Simulation summary

formula, symmetry, functional, G-modulus [GPa], modulus of elasticity in tension [GPa], observed
magnesium nickel copper hydride (Mg3Ni2CuH3), "P-3m1, trigonal", r²SCAN, 44, 113, -
B2 NiGa, Pm-3m, r²SCAN, 50, 138, -
P2O5, Fdd2, r²SCAN, 25, 63, "P2O5 (amorphous): shear modulus 12.1 GPa, Young's modulus 31.3 GPa (293 K)"
Na2RuONCl5, "Pmn2_1, orthorhombic", r²SCAN+rVV10, 5.8, 15.9, -
Tm-Zn compound TmZn2, "Imma, orthorhombic", r²SCAN, 51, 126, -
yttrium bismuth scandium oxide (Y2BiSc3O9), "P6_3cm, hexagonal", r²SCAN, 69, 179, -
La2ThO4Te, "P4/mmm, tetragonal", r²SCAN, 50.4, 129, -
Cs2ZnSnSe4, I-42m, r²SCAN, 12.2, 30.9, -
ordered BaGe2.5Si1.5O9, "P-6, hexagonal", r²SCAN+rVV10, 61, 157, -
IrSi2As3, "P2_1/m, monoclinic", r²SCAN, 66, 166, -
Na2Ge2O5, P4/nmm, r²SCAN, 48, 125, -
SmNbO4, P2/c, r²SCAN, 68, 178, -
sodium lead oxide (Na2Pb2O5), "Cmcm, orthorhombic", r²SCAN, 23, 63, -
LaSF, "P4/nmm, tetragonal", r²SCAN, 47, 122, -
lithium lead oxide (Li2PbO3), "C2/c, monoclinic", r²SCAN, 53, 133, -
Ga3As2SCl, "Pmn2_1, orthorhombic", vdW-DF3-opt2, 15.5, 39.8, -
Ni-Ga compound Ni7Ga5, "Immm, orthorhombic", r²SCAN, 56, 153, -
VO2F, "Cc, monoclinic", r²SCAN, 42.5, 88, -
cubic K2Sn2O3, -, r²SCAN+rVV10, 20.6, 50.2, -
perovskite CdSnO3, -, r²SCAN, 83, 216, -
LiClF2, "C2, monoclinic", r²SCAN+rVV10, 10.4, 27.5, -
erbium nickel silicide (Er3NiSi3), "C2/m, monoclinic", r²SCAN, 72, 177, -
strontium cobalt niobium oxide (Sr2CoNbO6), "Fm-3m, cubic", r²SCAN+U, 117, 290, -
CsSiPTe, P-1, r²SCAN+rVV10, 7.6, 19.6, -
ordered BaSe1.5S0.5, "Fmm2, orthorhombic", r²SCAN+rVV10, 19.1, 49.8, -
BiSb2AsO6, "P2_1, monoclinic", r²SCAN+rVV10, 27.1, 64.1, -
potassium nickel fluoride (K2NiF5), "P4/mmm, tetragonal", r²SCAN+U, 16, 41, -
magnesium titanium nitride (MgTiN2), "R-3m, rhombohedral", r²SCAN, 170.1, 405, -
potassium barium niobium sulfide (KBa4Nb3S12), "P-1, triclinic", r²SCAN, 9, 23, -
iridium mercury phosphide (Ir4HgP12), "Im-3, cubic", r²SCAN, 126, 307, -
CsCl-type TlBr, "Pm-3m, cubic", r²SCAN, 10, 27, "shear modulus 8.96 GPa (CsCl type, single crystal, 298 K, Hill average of single-crystal constants, ultrasonic pulse), Young's modulus 24 GPa"
Zr2InN MAX phase, -, r²SCAN, 85.8, 214, -